Computed values

HfInH [P-6m2] by r²SCAN -> reflectivity (450 nm) 43 %, reflectivity (550 nm) 45 %, reflectivity (633 nm) 48 %, reflectivity (650 nm) 47 %
LaSc$_{2}$Mg [P4mm] by r²SCAN -> reflectivity (450 nm) 61 %, reflectivity (550 nm) 59 %, reflectivity (633 nm) 63 %, reflectivity (650 nm) 64 %
AuAlBr$_{5}$ [C2/c] by r2SCAN+rVV10 -> reflectivity (450 nm) 11 %, reflectivity (550 nm) 9 %, reflectivity (633 nm) 16 %, reflectivity (650 nm) 17 %
ScIn$_{2}$Al [P4/mmm] by r²SCAN -> reflectivity (450 nm) 63 %, reflectivity (550 nm) 71 %, reflectivity (633 nm) 69 %, reflectivity (650 nm) 68 %
Ba$_{2}$SrGa$_{2}$Al$_{3}$ [P6$_{3}$/mmc] by r²SCAN -> reflectivity (450 nm) 51 %, reflectivity (550 nm) 51 %, reflectivity (633 nm) 53 %, reflectivity (650 nm) 55 %
La2PdZn [P21/m] by r²SCAN -> reflectivity (450 nm) 41 %, reflectivity (550 nm) 54 %, reflectivity (633 nm) 59 %, reflectivity (650 nm) 61 %
Sr$_{3}$Pd$_{2}$Ag$_{9}$ [Immm] by r²SCAN -> reflectivity (450 nm) 48 %, reflectivity (550 nm) 52 %, reflectivity (633 nm) 63 %, reflectivity (650 nm) 66 %
CaIrZnGe$_{2}$ [I-4m2] by r²SCAN -> reflectivity (450 nm) 43 %, reflectivity (550 nm) 41 %, reflectivity (633 nm) 38 %, reflectivity (650 nm) 40 %
CuAu$_{3}$Ga$_{2}$ [Pmmn] by r²SCAN -> reflectivity (450 nm) 60 %, reflectivity (550 nm) 70 %, reflectivity (633 nm) 74 %, reflectivity (650 nm) 74 %
Sc4Mg3Al [R-3m] by r²SCAN -> reflectivity (450 nm) 56 %, reflectivity (550 nm) 55 %, reflectivity (633 nm) 57 %, reflectivity (650 nm) 57 %
Hf8ON2 [C2/m] by r²SCAN -> reflectivity (450 nm) 45 %, reflectivity (550 nm) 46 %, reflectivity (633 nm) 47 %, reflectivity (650 nm) 48 %
CsTa2S4 [#58] by r2SCAN+rVV10 -> reflectivity (450 nm) 32 %, reflectivity (550 nm) 26 %, reflectivity (633 nm) 24 %, reflectivity (650 nm) 24 %
ZrTi$_{2}$Ga$_{4}$ [I4/mmm] by r²SCAN -> reflectivity (450 nm) 46 %, reflectivity (550 nm) 45 %, reflectivity (633 nm) 50 %, reflectivity (650 nm) 50 %
Mo$_{2}$Ni$_{6}$P$_{3}$ [Pmmn] by r²SCAN -> reflectivity (450 nm) 47 %, reflectivity (550 nm) 55 %, reflectivity (633 nm) 54 %, reflectivity (650 nm) 54 %
LaNiCuGe$_{2}$ [P4/nmm] by r²SCAN -> reflectivity (450 nm) 41 %, reflectivity (550 nm) 40 %, reflectivity (633 nm) 47 %, reflectivity (650 nm) 48 %
MoNi$_{2}$Ir [I-4m2] by r²SCAN -> reflectivity (450 nm) 66 %, reflectivity (550 nm) 63 %, reflectivity (633 nm) 61 %, reflectivity (650 nm) 62 %
Sr$_{3}$Au$_{8}$ [Immm] by r²SCAN -> reflectivity (450 nm) 39 %, reflectivity (550 nm) 47 %, reflectivity (633 nm) 56 %, reflectivity (650 nm) 57 %
La$_{4}$Ir$_{2}$Br [R-3m] by r2SCAN+rVV10 -> reflectivity (450 nm) 30 %, reflectivity (550 nm) 31 %, reflectivity (633 nm) 41 %, reflectivity (650 nm) 45 %
Ag$_{5}$Al$_{6}$ [C2/m] by r²SCAN -> reflectivity (450 nm) 80 %, reflectivity (550 nm) 78 %, reflectivity (633 nm) 78 %, reflectivity (650 nm) 78 %
Sr3PtAu2 [Cmmm] by r²SCAN -> reflectivity (450 nm) 44 %, reflectivity (550 nm) 44 %, reflectivity (633 nm) 43 %, reflectivity (650 nm) 42 %
Y$_{3}$Ga$_{4}$ [Cmcm] by r²SCAN -> reflectivity (450 nm) 44 %, reflectivity (550 nm) 44 %, reflectivity (633 nm) 46 %, reflectivity (650 nm) 47 %
YSc2PtGa3Ge2 [Amm2] by r²SCAN -> reflectivity (450 nm) 55 %, reflectivity (550 nm) 53 %, reflectivity (633 nm) 52 %, reflectivity (650 nm) 52 %
CaZrPt$_{2}$ [P4/mmm] by r²SCAN -> reflectivity (450 nm) 46 %, reflectivity (550 nm) 46 %, reflectivity (633 nm) 56 %, reflectivity (650 nm) 58 %
Ba$_{3}$Ir$_{2}$Sn$_{4}$ [C2/m] by r²SCAN -> reflectivity (450 nm) 41 %, reflectivity (550 nm) 42 %, reflectivity (633 nm) 41 %, reflectivity (650 nm) 42 %
La$_{3}$Au$_{2}$Zn$_{2}$Ge$_{4}$ [Immm] by r²SCAN -> reflectivity (450 nm) 51 %, reflectivity (550 nm) 51 %, reflectivity (633 nm) 49 %, reflectivity (650 nm) 50 %
Ca3InP [C2/m] by r2SCAN+rVV10 -> reflectivity (450 nm) 40 %, reflectivity (550 nm) 43 %, reflectivity (633 nm) 41 %, reflectivity (650 nm) 41 %
NbVW14 [Cmmm] by r²SCAN -> reflectivity (450 nm) 52 %, reflectivity (550 nm) 55 %, reflectivity (633 nm) 58 %, reflectivity (650 nm) 58 %
SrPdAs [P6$_{3}$/mmc] by r²SCAN -> reflectivity (450 nm) 39 %, reflectivity (550 nm) 46 %, reflectivity (633 nm) 45 %, reflectivity (650 nm) 42 %
Sr$_{2}$Cu$_{2}$In [Immm] by r²SCAN -> reflectivity (450 nm) 56 %, reflectivity (550 nm) 60 %, reflectivity (633 nm) 69 %, reflectivity (650 nm) 70 %
Li$_{2}$CaAl$_{2}$Ge$_{2}$ [R-3m] by r²SCAN -> reflectivity (450 nm) 55 %, reflectivity (550 nm) 52 %, reflectivity (633 nm) 48 %, reflectivity (650 nm) 47 %
Sr$_{4}$Bi$_{2}$N [Cmmm] by r2SCAN+rVV10 -> reflectivity (450 nm) 32 %, reflectivity (550 nm) 26 %, reflectivity (633 nm) 20 %, reflectivity (650 nm) 20 %
BaLa$_{5}$S$_{6}$ [C2/m] by r2SCAN+rVV10 -> reflectivity (450 nm) 16 %, reflectivity (550 nm) 18 %, reflectivity (633 nm) 40 %, reflectivity (650 nm) 48 %